Calculated properties

[optB88-vdW//rev-vdW-DF2] H₂O* → OH* + H* on Cp-precovered Mo(110) (2.3 Cp/nm²), A = 1.75 nm² (remark: the same calculation in rev-vdW-DF2 missed its lab check on clean surfaces' barriers): activation barrier from the adsorbed reactant = 0.36 eV, reverse activation barrier from the separately adsorbed products = 1.76 eV
[rev-vdW-DF2] reaction Ru(EtCp)(dmpd)* → Ru(dmpd)* + (EtCp)* on Ru(0001) precovered with 5.0 H per nm², 1.59 nm² cell, dmpd: 2,4-dimethylpentadienyl (remark: this method missed its lab check on clean surfaces' barriers; the search may have missed a lower arrangement of the layer; DFT didn't follow the whole path; the saddle is mainly another motion than the bond's breaking): activation barrier from the adsorbed reactant = 1.07 eV
[optB88-vdW//rev-vdW-DF2] *CH₃CCHCCH₂ → *CH₂CCHCCH₂ + *H on the Al/Ni-terminated NiAl(110) facet (remark: the same calculation in rev-vdW-DF2 missed its lab check): activation barrier from the adsorbed reactant = 0.79 eV
[r²SCAN+rVV10//rev-vdW-DF2] the reaction CH3* → CH2* + H* on Ir(111) (remark: the same calculation in rev-vdW-DF2 missed its lab check): activation barrier from the adsorbed reactant = 0.24 eV
[rev-vdW-DF2] reaction Rh(acac)(cod)* → Rh(acac)* + cod* on Rh(111) precovered with 2.5 CH3 per nm², 1.57 nm² cell, acac: acetylacetonate, cod: 1,5-cyclooctadiene (remark: this method missed its lab check on clean surfaces' barriers; the layer rearranges into a higher form than its reference, and a lower one may exist; the search may have missed a lower arrangement of the layer; DFT didn't follow the whole path): activation barrier from the adsorbed reactant = 1.59 eV
[rev-vdW-DF2] reaction TaF* → Ta* + F* on N-terminated ε-TaN(10-11) (remark: this method missed its lab check): activation barrier from the adsorbed reactant = 1.32 eV
[rev-vdW-DF2] formation of SiCl₂OCH(CH₃)₂* and an adsorbed chlorine atom from SiCl₃OCH(CH₃)₂* on silicon-terminated C49-type TiSi₂(021) (Miller indices for a < c < b) (remark: this method missed its lab check; the saddle is mainly another motion than the bond's breaking): activation barrier from the adsorbed reactant = 0.62 eV, energy of the transition state relative to the gas-phase reactant = 0.08 eV
[RPBE//rev-vdW-DF2] the reaction SiCl2N(C(CH3)(NCH3))(CH3)* → Me-amd* + SiCl2* on Co/Si-terminated CoSi(100), Me-amd: N,N'-dimethylacetamidinate: activation barrier from the adsorbed reactant = 0.59 eV
[RPBE//rev-vdW-DF2] CH₃NH₂* → CH₃NH* + H* on the Si-terminated tetragonal MoSi₂(112) surface: activation barrier from the adsorbed reactant = 1.00 eV, energy of the transition state relative to the gas-phase reactant = 0.27 eV
[rev-vdW-DF2] the reaction AlH2(N(CH3)3)* → AlH(N(CH3)3)* + H* on Co(0001) (remark: this method missed its lab check): activation barrier from the adsorbed reactant = 0.05 eV
[optB88-vdW//rev-vdW-DF2] the reaction CHCHCHCC* → CCHCHCC* + H* on Mo/N-terminated β-Mo2N(001) (remark: the same calculation in rev-vdW-DF2 missed its lab check): activation barrier from the adsorbed reactant = 1.03 eV
[optB88-vdW//rev-vdW-DF2] the reaction AlFI3* → AlFI2* + I* on Al/Rh-terminated RhAl(110) (remark: the same calculation in rev-vdW-DF2 missed its lab check; an adsorbate has partly split; the barrier may be too low, as DFT didn't follow the whole path): activation barrier from the adsorbed reactant = 0.14 eV